Ni4GaP (Pmc21) was studied in DFT-r2SCAN, where its unscreened plasma energy of the conduction electrons equals 3.18 eV, its smallest principal Drude plasma energy ħω_p equals 2.43 eV, its lowest plasmon energy equals 19.43 eV, its percentage of solar radiation absorbed by an opaque slab equals 43 %, its visible transmittance T_vis at a film thickness of 10 nm equals 22 % and its width of the energy range where the principal components of Re ε differ in sign equals 0.00 eV.